the intermediate in the aqueous oxidation of the Si-Ge bond of Si(GeH3)2(OH)-GeH3 (a cluster model of SiGe) by H2O2 with F⁻, 3 further explicit waters, etchant at 1 mol/L, its parts already together, multistep oxidation; at this point: adduct | ωB97M-V/SMD//B3LYP-D4 | Wiberg bond index (WBI) for the Si-Ge bond to the departing group 0.91 | partial charge on the central Si from IAO population analysis 0.82 e | q_IAO(leaving Ge) 0.16 e
TS2 (Si–Ge bond cleavage, SiGe model cluster Si(OH)3-Ge(GeH3)3, aqueous F⁻ etchant), 3 further explicit waters, etchant at 1 mol/L, associative path; at this point: Si-Ge breaks | ωB97M-V/SMD//B3LYP-D4 | Wiberg bond index (WBI) for the Si-Ge bond to the departing group 0.42 | partial charge on the central Si from IAO population analysis 1.82 e | q_IAO(leaving Ge) -0.40 e
third transition state in the aqueous oxidation of the Si-Ge bond of SiF3-Ge(GeH3)3 (a cluster model of SiGe) by peracetic acid, 3 further explicit waters, etchant at 1 mol/L, multistep oxidation; at this point: Ge-O forms, Si-Ge breaks and O-O breaks | ωB97M-V/SMD//B3LYP-D4 | Wiberg bond index (WBI) for the Si-Ge bond to the departing group 0.67 | partial charge on the central Si from IAO population analysis 1.71 e | q_IAO(leaving Ge) -0.20 e
the first transition state in the aqueous cleavage of the Si-Ge bond of Si(OH)3-Ge(SiH3)3 (a cluster model of SiGe) by HF, 3 further explicit waters, etchant at 1 mol/L, associative path; at this point: Si-F forms | ωB97M-V/SMD//B3LYP-D4 | Wiberg bond index (WBI) for the Si-Ge bond to the departing group 0.84 | partial charge on the central Si from IAO population analysis 1.61 e | q_IAO(leaving Ge) -0.37 e | WBI(Si–F, forming) 0.20